First-principles data

Calculations on the (100) surface of Rh3Sn4 in C2/m (12.5 Å film) with HSE06 yield a calculated band gap of 0.0 eV.

With PBEsol, we obtain for the (001) surface plane of CuAu$_2$ in I4/mmm, No. 139 (5.7 Å thick) a calculated band gap of 0.0 eV.

Calculations on the (11-20) surface of Ba2MgAu in R3m (14.2 Å film) with HISS yield a calculated band gap of 0.0 eV.

Calculations on Zn$_3$Zr$_2$ in Cmcm, No. 63 with HSE06 yield a calculated band gap of 0.0 eV.

With HSE06, we obtain for the (11$\bar{2}$0) surface plane of Al$_5$Ag$_2$Ni in R3m, No. 160 (4.3 Å thick) a calculated band gap of 0.0 eV.

With HSE06, we obtain for a (100) film of MgHfBi (about 11 Å thick ({110} on the underlying tetragonal axes), with Cd for the outermost Mg) a calculated band gap of 0.0 eV.

Calculations on the (101) surface plane of PtMo in P4/mmm, No. 123 (4.5 Å thick) with HSE06 yield a calculated band gap of 0.0 eV.

With PBEsol, we obtain for Cu$_2$Ba$_4$HgZnO$_8$ in I4/mmm, No. 139 a calculated band gap of 0.0 eV.

With HSE06, we obtain for paramontroseite vanadium dioxide (remark: doubtful) a calculated band gap of 0.8 eV. As measured, VO2 (P21/c) has a band gap of 0.6 eV.

Calculations on a film with its surfaces parallel to the (110) planes of AlNi$_2$Ta (thickness ≈ 13 Å, Pt substituted for the outermost Ni) with HSE06 yield a calculated band gap of 0.0 eV.

Calculations on the (11$\bar{2}$0) surface plane of BeNaP in P$\bar{6}$m2, No. 187 (9.1 Å thick) with HSE12s yield a calculated band gap of 1.1 eV.

With HSE06, we obtain for the (001) surface plane of Ga$_3$Pd$_2$Mg$_2$ in C2/m, No. 12 (6.2 Å thick) a calculated band gap of 0.0 eV.

Calculations on a sheet of HfPt2S6 in R-3 (2 layers) with GW (G0W0@PBEsol) yield a calculated band gap of 2.5 eV.

Calculations on Sr4Zn4BiAs3F4 in I4mm with HISS yield a calculated band gap of 1.4 eV.

Calculations on VTi$_2$Si$_2$Ge in Cmmm, No. 65 with r2SCAN+SOC yield a calculated band gap of 0.0 eV.

Calculations on a (0001) film of Al (about 14 Å thick) with HSE06 yield a calculated band gap of 0.0 eV.